## Si3Ge (P-4m2) with P on 2.08% of the Si sites (7.5×10²⁰ cm⁻³), ordered alloy, periodic array of neutral dopants, site beside 4 Si, at the undoped r2SCAN lattice, site symmetry -42m, no spin-orbit coupling
HSE06 on r2SCAN geometries results
remark: not checked against measurements; another form is close in energy, and other methods may prefer it
energy of the conduction valley at 0.33 of the way from Γ to Z relative to the band edge (undoped host): 0.179 eV
change on doping in the energy of the conduction valley at 0.33 of the way from Γ to Z relative to the band edge: -0.030 eV